Calculated properties

compound	space group	case	theory	remark	result
4H-SiC	P63mc	vanadium (V, which isn't a vacancy) on Si's site, in its lowest form at each charge	DD-r2SCAN	not checked against measurements	relaxation volume (charge +1, Fermi level at the valence band top) 2.0 Å³; relaxation volume (charge +1, Fermi level at the conduction band bottom) 2.5 Å³; slope of the formation energy with tensile biaxial strain in the (001) plane (charge +1, Fermi level at the valence band top) -95 meV/%; slope of the formation energy with tensile strain under uniaxial stress along [100] (charge +1, Fermi level at the valence band top) -38 meV/%
B3 aluminum phosphide	-	Te_P	r2SCAN with HSE06 band edges	a further charge may be stable; this method missed its lab check	highest stable charge 1 e; lowest stable charge 0.00 e
amorphous In-Ga oxide (In:Ga = 2:1)	-	O atom (neighbours Ga at 1.85 Å (which has 5 O), Ga at 1.96 Å (5 O), In at 2.08 Å (5 O)), defect-free, quenched sample 5, 1 eV broadening, energy scale calibrated to ZnO's measured peak	r2SCAN with a full core hole	such values missed their lab check; a learned potential made the glass	onset of the O K-edge absorption (where the cross-section reaches 0.25 Mb) 532.16 eV; centroid of the O K-edge absorption (over 528 to 548 eV) 538.94 eV; peak energy of the O K-edge absorption (1st of 2 peaks) 534.8 eV; peak energy of the O K-edge absorption (2nd of 2 peaks) 540.3 eV
decomposition of surface-bound O3 to surface-bound O2 and O on Rh(211) already carrying 7.5 O adatoms per nm²	-	in-plane cell area 1.07 nm²	harmonic transition-state theory on rev-vdW-DF2	this method missed its lab check on clean surfaces' barriers; a stray imaginary mode, so a lower structure may lie near; an adsorbed state may be short-lived; it may split as it lands; the layer rearranges into a higher form than its reference, and a lower one may exist; no saddle, as the path falls straight to the products	log10 of the forward rate constant in s⁻¹ (200 °C) 12.7; log10 of the forward rate constant in s⁻¹ (300 °C) 12.6; log10 of the forward rate constant in s⁻¹ (400 °C) 12.6